Within DFT (LDA), I incorporated on the Se sublattice (next to 3 Mo) in SnMoSe4 (P-6m2) (1 in 16) is found to have a substitution energy of 0.5 eV. Within PBE+D3(BJ), a two-dimensional structure of Bi2Te2Se (R3m) (1 layer) (remark: doubtful) is found to have an electron affinity (EA) of 4.2 eV. K2ZnCdO3 (P21) was studied in DFT-r2SCAN (remark: doubtful: it includes the strain energy of another functional's geometry), where its ΔH_mix relative to K2Cd2O3 (P21/c) and K2Zn2O3 (P21/c) equals -4.084 meV atom⁻¹. A (100)-oriented surface of FeMoSi2 (P21) (9.3 Å film) was studied in DFT-PBEsol, where its electronic density of states near the Fermi level (within about 0.2 eV) equals 0.843 states/eV per atom, its spin polarization ratio near the Fermi energy equals 0.17 % and its maximum local spin moment equals 1.494 μB. Within DFT-PBE, a (100)-oriented surface of AgCu2Sn (Pmn21) (4.4 Å film) is found to have a workfunction of 4.5 eV. Within DFT (LDA), a two-dimensional structure of rhombohedral MoS2 (1 layer) is found to have a conduction-band effective mass of 0.46 m_e. Within PBE+D3(BJ), a sheet of InGaSeTe (P3m1) (3 layers) is found to have an average nearest-neighbor distance of 2.641 angstrom, a z_max − z_min of the atomic positions of 21.83 angstrom and a mean interlayer d-spacing of 8.301 angstrom. Within DFT (LDA), ZrSn3S8 (P2/m) is found to have a conduction-band effective mass of 0.53 m_e. Within DFT-PBE, a (11-20)-oriented surface of Al4P3As (R3m) (3.9 Å film) is found to have a theoretical minimum direct band gap of 2.261 eV. Within DFT-r2SCAN, a (010)-oriented surface of Sc4InN5 (Immm) (6.8 Å film) is found to have a valence band maximum below the vacuum level of 3.9 eV. A (010)-oriented surface of Cd3SeTe2 (Imm2) (20.2 Å film) was studied in DFT (LDA) (remark: doubtful: it includes the strain energy of another functional's geometry), where its surface energy equals 0.3 J/m^2. Within DFT (LDA), a (11-20)-oriented surface of AuInTe2 (P3m1) (4.5 Å film) is found to have an electron affinity (EA) of 3.9 eV. A (001)-oriented surface of cattierite (CoS2) (5.4 Å film) was studied in DFT-PBE, where its maximum local spin moment equals 0.808 μB. ScIn3O6 (R3) was studied in DFT-PBEsol, where its lattice parameter along the a axis equals 5.462 angstrom and its c-axis lattice parameter equals 14.49 angstrom. Within DFT-PBE, a (110)-oriented surface of RuFe2Ni3 (P4/mmm) (7.1 Å film) is found to have a magnetic moment per atom of 1.3 μ_B/atom. Within GLLB-SC, a two-dimensional structure of WMoSe2Te2 (Cm) (1 layer) is found to have a theoretical minimum direct band gap of 1.800 eV.